Computed values

optB88-vdW//rev-vdW-DF2 run on (CH₃)₃CNH₂ adsorbed on a (0001) ruthenium surface already carrying 1.9 ethylcyclopentadienyl ligands per square nanometer, 1.59 nm² cell (remark: the same calculation in rev-vdW-DF2 missed its lab check on clean surfaces; the clean surface's cell may differ in width) finished: change in adsorbate binding energy from the clean surface (positive = weakened, negative = strengthened) = 0.22 eV
rev-vdW-DF2//r2SCAN+rVV10 run on amorphous Al2O3 with 7.2 OH per nm², reaction MoCl5 → MoCl4* + Cl* at a full inhibitor layer of hexafluoroacetylacetone (enol) (bound by Hhfac + OH* → C5HO2F6* + H2O; 2.7 per nm²), less one molecule per cell,, 1.11 nm² cell (remark: not checked against measurements; one patch of a glass that a learned potential made; the slab has a lower form) finished: ETS relative to the separated reactants = -0.07 eV, ΔE‡ (from the adsorbed state) = 0.50 eV, shift of the transition-state energy by the inhibitor, inhibited less uninhibited surface, each at its best site = 1.34 eV
ωB97M-V//ωB97X-D3(BJ) run on gas-phase dissociation IrCp(C2H4)2 → Ir(C2H4)2 + Cp (remark: not checked against measurements) finished: D_0 = 3.73 eV
scalar-relativistic r2SCAN run on free pair of neutral titanium and rhodium atoms, lowest electronic state found finished: relative energy E_rel of the second-lowest vs. the lowest electronic configuration found at 1.5 Å = 0.05 eV
r2SCAN run on complex of H with a Si dangling bond (three Si neighbors) in the vicinity of the Si(001)/Al₂O₃ interface, 0.6 Å into the Si from interface 2, the lower (001) face of Si against Al2O3 (remark: one site in one model; a lower structure may be missing; the same calculation in HSE06 missed its lab check) finished: energy gained on binding H from an interstitial site 7.9 Å deep in the Si (positive if bound), with EF at the Si valence-band maximum = 2.24 eV, H binding energy referenced to an interstitial site 7.9 Å inside the Si (Fermi level at the center of the Si bandgap, positive if favorable) = 2.62 eV, hydrogen binding energy relative to its interstitial position 7.9 Å into the silicon (Fermi energy at the conduction-band minimum of Si, positive if favourable) = 2.33 eV
r2SCAN run on Hg₃Y [P6₃/mmc], r2SCAN structure finished: ballistic-limit conductance per cross-sectional area, current crossing the (0001) plane = 0.522 ×10¹⁵ S/m², ballistic-limit conductance per cross-sectional area, current crossing the (101̄0) plane = 0.533 ×10¹⁵ S/m², ballistic-limit conductance per cross-sectional area, current crossing the (112̄0) plane = 0.551 ×10¹⁵ S/m², ballistic-limit conductance per cross-sectional area, current crossing the (101̄1) plane = 0.541 ×10¹⁵ S/m²
PBE0-D3(BJ)//ωB97X-D3(BJ) run on the gas-phase ion-pair formation e⁻ + Hf(OMe)3(SMe) → Hf(OMe)2(SMe)⁺ + OCH3⁻ + e⁻ (remark: not checked against measurements) finished: thermochemical onset at 0 K = 9.63 eV
HSE06 run on H interstitial at SiO₂/4H-SiC interfaces on the two polar faces, 1.0 Å into the 4H-SiC from interface 1, the Si face, (0001), of 4H-SiC against SiO2, bonded to 1 C + 1 Si at charge +1, bonded to 3 Si at charge -1 (remark: one site in one model; its depth differs with its charge; this method missed its lab check; includes rebonding) finished: ΔQ (+1/-1) = 4.6 amu^½ Å